At the PBE level, TlAuAgLa [No. 216] shows a formation energy of -0.44 eV/atom.
At the r2SCAN level, K₃NbOHF₇ [No. 15] shows a formation energy of -3.00 eV/atom.